crystal; system; functional; remark; result
reaction Ru(CH3)Cp(CO)2* → Ru(CH3)(CO)2* + (Cp)* on Ru(0001); -; RPBE//rev-vdW-DF2; "it probably has a faster way to split; DFT didn't follow the whole path"; "energy barrier for the surface reaction from the adsorbed initial state 0.80 eV; ETS − E(gas-phase reactant) 0.38 eV"
the reaction Mo(PhEt)2* → Mo(PhEt)* + PhEt* on Mo(110) precovered with 9.1 H per nm²; 1.75 nm² cell, PhEt: ethylbenzene; rev-vdW-DF2; "this method missed its lab check on clean surfaces' barriers; the path may rise further; only an estimate, as no saddle converged"; energy barrier for the surface reaction from the adsorbed initial state 1.24 eV
the reaction Ir(C2H4)(CO)3* → Ir(CO)3* + C2H4* on Ir(111); -; rev-vdW-DF2; "this method missed its lab check; a ligand is bound by another atom than usual; an earlier saddle may be higher"; energy barrier for the surface reaction from the adsorbed initial state 1.06 eV
CH3C(CH3)NH2(a) → CH3C(CH3)NH(a) + H(a) on the Rh(111) facet; -; RPBE//rev-vdW-DF2; -; energy barrier for the surface reaction from the adsorbed initial state 1.36 eV